Calculated properties

crystal, symmetry, theory, remark, conduction-band effective mass [m₀]
tetragonal Cs2MgBr2Cl2, I4/mmm, LDA, -, 0.37
hexagonal NaGeSb, P63mc, r2SCAN, doubtful: the gap is so narrow that the bands may be inverted, 0.24